Simulation summary

crystal; case; method; remark; result
pristine Al(111) surface; reaction Si2H6 → SiH3* + SiH3* (dissociative adsorption), cell cross-section 1.10 nm² parallel to the surface; r2SCAN+rVV10; -; "ZPE shift of the forward reaction barrier, from the adsorbed state -0.06 eV; ΔZPE of the transition state relative to the separated reactants -0.05 eV; ZPE correction to the adsorption energy of the unreacted adsorbed state 0.01 eV"
fluorinated m-HfO2(001) with 7.6 bridging F/nm²; "O atom (in C5HF6O2; bonded to C, and to Hf of the surface; one of 2 alike) of reacted hexafluoroacetylacetone (enol) (split into C5HF6O2 (on Hf) and H (on O)), at a coverage of 0.95/nm²"; PBEsol ΔSCF on r2SCAN+rVV10 geometries; "not checked against measurements; one of several forms of this termination; the surface is metastable, as it has a lower form; other products may be lower"; core-level O 1s binding-energy shift relative to O bonded to C in gaseous Hhfac -1.08 eV
porous OSG (SiCOH) network of composition Si27C18O45H54 with three Si atoms for every two methyl groups; reaction Si-O + CH3OH → Si-OCH3 + H-O of one molecule with one Si-O bond, one site picked for a low-lying TS, d(Si–O) = 1.64 Å, ∠Si–O–Si = 128°, attacked Si bound to 3 O + 1 C, leaving O to 2 Si; r2SCAN on r2SCAN+rVV10 geometries; "the same calculation in r2SCAN+rVV10 missed its lab check on reaction energies; the glass is a bond-switching model"; reaction energy relative to the gas-phase molecule and the pristine glass (negative = exothermic) -0.19 eV
In-Ga-Zn oxide (amorphous, 3:1:1 metal atomic ratio); O atom (bonded to 1 In and 2 Ga at 1.96 to 2.11 Å), melt-quench model no. 8, without defects; r2SCAN with semicore states; "such values missed their lab check; a learned potential made the glass"; C_Q(¹⁷O) 4.48 MHz
w-AlN(0001) capacitor (Pt(111) electrodes, shorted, V = 0); 8 cation planes thick, fcc Pt strained to fit the film, abrupt single-domain model, with 1 N added for each outermost cation at its top interface, polarized toward the top interface, planes counted from the interface that the polarization points away from; r2SCAN+rVV10; "not checked against measurements; an electrode reconstructed"; "cation–anion polar displacement along the film normal in cation plane 7 0.57 Å; cation–anion polar displacement along the film normal in cation plane 8 0.57 Å"
entrance complex for the Ga(CH3CH)(C2H5)2 + HBr abstraction channel of the gas-phase Br + Ga(C2H5)3 reaction; doublet state; PBE0-D3(BJ)//ωB97X-D3(BJ); not checked against measurements; enthalpy relative to the separated reactants at 298 K -162.0 kJ mol⁻¹
zero-bias (short-circuit) wurtzite GaN(0001) capacitor with two MoO2-terminated SrMoO3(001) contacts; 8 cation layers in the film, cubic perovskite-type SrMoO3 strained to the film's in-plane lattice, sharp-interface monodomain model; spin-polarized r2SCAN+rVV10 on geometries relaxed without spin; "the same calculation in HSE06 missed its lab check; a band edge is near the Fermi level in r2SCAN+rVV10, so carriers may spill into the film; in GaN, electron barriers came out too high and hole barriers too low"; "n-type Schottky barrier with polarisation pointing away from the interface 1.55 eV; φ_Bn at the interface where P points from the film into the electrode 0.34 eV; hole barrier height for polarization directed away from the interface 0.78 eV; depth of the valence-band maximum below the electrode Fermi level (P toward the interface) 2.00 eV"
Mo(PF3)5 on O-precovered Mo(110) (6.8 O/nm²); 1.75 nm² of surface per periodic cell; rev-vdW-DF2; "this method missed its lab check on clean surfaces; a bond is so stretched that an adsorbate may be little more than its pieces"; formation energy taking Mo(s), HF(g), PH3(g) and H2(g) as the reference states -10.04 eV
hafnon (hafnium silicate); La-La pair (La_Hf–La_Hf), charge -1, spin 1/2, about C2h symmetry, nucleus: O with 1 Si at 1.61 Å, 1 Hf at 2.16 Å and 1 La at 2.27 Å, 4.18 Å from the atom with the most spin, mean of 2 alike; HSE06 hybrid DFT; -; "¹⁷O HFC principal value A_ii (lowest in magnitude) 0.72 MHz; ¹⁷O HFC principal value A_ii (second largest in magnitude) 0.74 MHz; oxygen-17 hyperfine interaction tensor eigenvalue farthest from zero -24.8 MHz; A_iso^core(¹⁷O) 7.20 MHz"
Si(111):H with a single H on every topmost Si atom; "C atom (in C3H7O; bonded to H, O and 2 C) of reacted acetone (turned into C3H7O (with H from the slab, on Si)), at a coverage of 0.87/nm²"; PBEsol ΔSCF on r2SCAN+rVV10 geometries; "not checked against measurements; other products may be lower"; core-level C 1s binding-energy shift (relative to C bonded to O and 2 C in gaseous acetone) -2.73 eV
pseudomorphic Al0.25Ga0.75N on GaN(0001); "Ga atom (bonded to 3 N at 1.96 to 2.00 Å; 1.9 Å from the defect's centre; 0.9 Å into the Al0.25Ga0.75N from the interface at the N face (000-1) of GaN) at an N vacancy (charge 0; spin moment 1 μB; 1.6 Å into the Al0.25Ga0.75N from the interface at the N face (000-1) of GaN) in a stack"; r2SCAN ΔSCF on HSE06 geometries; "atoms' shifts narrowly missed their lab check; one small model of the interface; the alloy is an ordered stand-in; the mean of any spin-split line; includes this model's interface dipole"; Ga 2p XPS chemical shift relative to the average binding energy inside defect-free GaN -0.28 eV
amorphous InGaO_x (In/Ga = 1/1); "O atom (bonded to 3 Ga; 2.81 Å from the defect) at interstitial H (charge -1; as a hydroxyl; nearest metals In at 2.4 Å, Ga at 2.6 Å, In at 2.8 Å, Ga at 3.1 Å and Ga at 3.3 Å)"; LAK on r2SCAN geometries; "such values missed their lab check; a learned potential made the glass; metals trap two of the electrons, and in HSE06 such forms are almost never as stable as charge +1"; C_Q(¹⁷O) 3.53 MHz
adsorbate-free Cu(100); C atom (bonded to H and 2 C, and to Cu of the surface) of intact adsorbed acetylacetone (enol), at a coverage of 0.99/nm²; PBEsol ΔSCF on r2SCAN+rVV10 geometries; its lab check passed, but had no case like this; E_B(C 1s) (E_F = 0, calibrated to one experimental line) 284.24 eV
non-crystalline InGaZnO4; "O atom (bonded to 1 In, 1 Ga and 1 Zn; 3.35 Å from the defect) at an O vacancy with one H 2.1 Å away (charge -1; as H on metal; the missing O was bonded to 1 Ga and 2 Zn; the metals nearest to the vacant site are Zn at 1.4 Å, Ga at 1.6 Å, Zn at 2.8 Å, Zn at 3.4 Å and Zn at 3.6 Å)"; LAK on r2SCAN geometries; "such values missed their lab check; a learned potential made the glass; metals trap two of the electrons, and in HSE06 such forms are almost never as stable as charge +1"; C_Q(¹⁷O) 4.26 MHz
AsH3/GaN(10-10), clean surface; molecular adsorption, coverage 1.01 nm⁻²; r2SCAN+rVV10; not checked against measurements; electronic adsorption energy ΔE_ads, exothermic negative -0.88 eV
In-Ga-Zn oxide (amorphous, 1:3:2 metal atomic ratio); 24 Zn atoms, melt-quench model no. 8, without defects; r2SCAN with semicore states; "such values missed their lab check; a learned potential made the glass"; "mean absolute ⁶⁷Zn quadrupolar coupling constant C_Q over all sites 21.4 MHz; mean abs(C_Q) of ⁶⁷Zn (19 sites, Zn–O CN = 4) 19.3 MHz; mean abs(C_Q) of ⁶⁷Zn (3 sites, Zn–O CN = 5) 16.6 MHz"